Q: What does LDA give for a sheet of ZrSSe in P3m1 (5 layers) (remark: doubtful)?
A: The conduction band minimum below the vacuum level is 5.46 eV.

Task: estimate the r2SCAN+rVV10+SOC result for Bi substituting for Si (next to 4 Si) in SnSi7 in P-43m (1 in 28).
Answer: computed ε(lowest unoccupied) − ε(highest occupied) 0.000 eV

Q: What does rev-vdW-DF2 give for a (11-20)-oriented ZrSiC2 surface in P3m1 (thickness t = 8.2 Å) (remark: doubtful: the cells may differ in a second way, such as a distortion that only some of them made, so their differences needn't come from the stated change)?
A: The E_vac − E_VBM is 3.81 eV.

Task: estimate the PBEsol result for willemite-II Si3N4.
Answer: lattice parameter along the a axis 6.474 Å

Q: What does HSE06@PBE give for a (10-10)-oriented wurtzite MgSe surface (thickness t = 14.6 Å)?
A: The conduction band minimum below the vacuum level is 3.31 eV.

Task: estimate the PBEsol+D3 result for a sheet of BiSbSe2Te in R3m (1 layer).
Answer: conduction band minimum below the vacuum level 4.55 eV

Q: What does RPBE give for Y2TiNiO6 in P21/c (remark: doubtful: it includes the strain energy of another functional's geometry)?
A: The ΔHf is -2.70 eV/atom.

Task: estimate the r2SCAN result for the (110) surface of VGeSi in F222 (8.2 Å film) (remark: doubtful: it includes the strain energy of another functional's geometry).
Answer: surface energy σ 2.05 J/m^2